WC run on Rb2KTeH in P4/mmm (remark: without LO-TO splitting) finished: ω_max(Γ) = 685 cm⁻¹